First-principles data

Q: What does DFT-HSE06 give for InAlSe2 (No. 140)?
A: The computed bandgap energy is 0.00 eV.

Q: What does DFT-r2SCAN give for Cd4HgS3Te2(010) surface (No. 8) (8.6 Å film)?
A: The computed bandgap energy is 1.76 eV.

Q: What does DFT-r2SCAN give for the (100) surface of Rh4NiZn (C2/m) (13.0 Å film)?
A: The computed bandgap energy is 0.00 eV.

Q: What does DFT-HSE06 give for ZrTa2NbN4 (No. 187)?
A: The computed bandgap energy is 0.00 eV.

Task: estimate the DFT-HSE06 result for AgInSn3(100) surface (No. 12) (9.2 Å film).
Answer: computed bandgap energy 0.00 eV

Q: What does DFT-r2SCAN give for Rb4PtAsP (No. 12)?
A: The computed bandgap energy is 0.00 eV.

Task: estimate the HSE06+D3(BJ) result for a two-dimensional (2D) nanosheet of NbVS5 (No. 11) (2 layers).
Answer: computed bandgap energy 0.00 eV

Q: What does optB88-vdW give for BaRhPdSb2(100) surface (No. 129) (4.7 Å film)?
A: The computed bandgap energy is 0.00 eV.